r2SCAN+rVV10 gives the reaction W(CO)6 → W(CO)5* + CO* (dissociative adsorption) on bare Cu(111) (0.88 nm² cell) a TS bond length of the W–C bond that is cleaved of 2.34 Å and a lower-bound estimate of the transition structure's imaginary frequency of 45 cm^-1.